DFT results

Task: estimate the PBEsol ΔSCF on r²SCAN+rVV10 geometries result for a surface Hf atom (bonded to 6 O, and to N of the adsorbate; 1.8 Å below the adsorbate-free surface's top heavy atom) beside intact adsorbed BuNH2 on hydroxylated m-HfO2(-111) with terminal and bridging OH coverages of 2.3 and 2.3 nm⁻² (adsorption density 0.76 nm⁻²) (remark: its lab check passed, but had no case like this; less sure for a transition metal in a compound).
Answer: Hf 4f7/2 core-level shift with respect to the substrate line 0.06 eV

Task: estimate the HSE06 ΔSCF on r²SCAN+rVV10 geometries result for a Hf atom (in C6H16HfN2; bonded to 2 N, and to 2 O of the surface) of the adsorbed product of the step O-H* + O-Hf(NEtMe)3* → (O)2Hf(NEtMe)2* + HNEtMe (earlier: Hf(NEtMe)4 binds at O-H and loses NEtMe as HNEtMe) on amorphous SiO2 with 4.1 OH groups/nm² (adsorption density 0.69 nm⁻²) (remark: not checked against measurements; one small patch, and a learned potential made the glass; the surface is metastable, as it has a lower form; the product may have lower forms; less sure for a transition metal in a compound).
Answer: Hf 4f7/2 BE shift (ref. Hf bound to 4 N in gaseous TEMAH) 1.41 eV